Crystal & Symmetry & Case & Method & Remark & EA [eV] \\
\hline
ordered In0.5Ga0.5S & #186 & sheet, 2L & r2SCAN+D4 & doubtful & 4.79 \\
SrI2 & Pnma & (001) surface, 17.0 Å film & PBE & - & 3.03 \\